r2SCAN predicts that V6NiPd (space group Pm-3) has a Bader volume averaged over V sites of 11.5 Å^3, a Bader volume averaged over Ni sites of 16.3 Å^3 and a Bader volume averaged over Pd sites of 19.8 Å^3.
r2SCAN gives Al14Co3Y2 (space group P6_3/mmc) a reflectance (λ = 450 nm) of 57 %, a reflectance (λ = 550 nm) of 57 %, a reflectance (λ = 633 nm) of 59 % and a reflectance (λ = 650 nm) of 60 %.